r2SCAN+rVV10 predicts that a rearranged form of bare β-Si3N4(0001), after adsorbing 9.3 HF per nm² (1.50 nm² cell) (remark: a rebuilt layer, which a real surface needn't reach; from a provisional projection) has a mean ICOHP per F-Si bond, added F with 1 Si neighbors of -8.75 eV and a mean F-Si bond order (ICOBI) for added F bonded to 1 Si of 0.64. r2SCAN+rVV10 predicts that a rearranged form of α-cristobalite SiO2(101) with NH2, after replacing 3.7 NH2 per nm² by F (1.63 nm² cell) (remark: from a provisional projection; the surface is metastable, as it has a lower form) has a mean ICOHP per F-Si bond, added F with 1 Si neighbors of -9.10 eV and a mean F-Si bond order (ICOBI) for added F bonded to 1 Si of 0.68.